First-principles data

BaCaCdSb2 (barium calcium cadmium antimonide) (Cmc21, orthorhombic) by HSE06 -> computed lowest direct band-gap energy E_dir 1.082 eV
RbK4CuO2Se (P4/mmm, tetragonal) by PBEsol -> electron effective mass 0.57 m0
K3In2Br5 (potassium indium bromide) (I4/mmm, tetragonal) by HSE06 (remark: without LO-TO splitting) -> highest phonon wavenumber at q = 0 (without LO–TO splitting) 133 cm-1
intermetallic Zr2TiRh (P4/mmm, tetragonal) by AM05 -> density of states within about 0.2 eV of the Fermi energy 1.315 states/eV per atom, ⟨vF⟩ 2.649 10⁵ m/s